According to PBEsol, the V$_4$InAlC$_2$ (11$\bar{2}$0) surface in P$\bar{6}$m2 (4.4 Å film) has a density of states within about 0.2 eV of the Fermi energy of 0.471 states/eV per atom.
At the r²SCAN level, a neutral N interstitial in Ag3Sn in P63/mmc (24-atom cell) shows a largest displacement of a host atom of 0.218 Å.
At the AM05 level, HfZr$_2$NbN$_4$ in I$\bar{4}$m2 shows a density of states within about 0.4 eV of the Fermi energy of 0.386 states/eV per atom.
According to r²SCAN, a (010)-cut slab of Ba$_5$ZnIn$_2$ (about 7 Å thick (on the ordered crystal's own axes), with Sr for the outermost Ba) has a density of states within about 0.2 eV of the Fermi energy of 0.722 states/eV per atom.
According to PBEsol, Ge$_3$Se$_2$O$_4$ in P1 has a ΔE$_f$ of -1.08 eV atom⁻¹.
At the HSE06 level, the ScPtGe (001) surface in Pnma (14.8 Å film) shows an E$_{vac}$ − E$_F$ of 3.52 eV.
At the r2SCAN+D3(BJ) level, a sheet of AlCl3 in R-3 (3 layers) shows an IP of 8.27 eV.
According to LDA, Bi replacing Te (BiTe) in CuAlSTe in Cc (1 in 8) has a cell spin magnetic moment of 0.924 μB and a largest single-site spin moment (m$_{max}$) of 0.418 μB.
According to N12-SX, the Tl$_2$TiO$_3$ (100) surface in Pnma (6.3 Å film) (remark: doubtful: the cells may differ in a second way, such as a distortion that only some of them made, so their differences needn't come from the stated change) has a calculated E$_{gap}$ of 3.63 eV.
According to LDA, Mg2HgSe2Te in Cmc21 (remark: doubtful) has a m$_e$* of 0.13 m0.
At the PBEsol+DMFT level, ZnNbF$_6$ in P312 shows a maximum long-time d-shell magnetic moment in the paramagnetic phase of 0.932 μB and a largest instantaneous d-electron local moment of 1.326 μB.
At the HSE06 level, the YFe$_4$Si$_2$ (100) surface in P4$_2$/mnm (7.0 Å film) (remark: doubtful) shows an E$_{vac}$ − E$_F$ of 4.51 eV.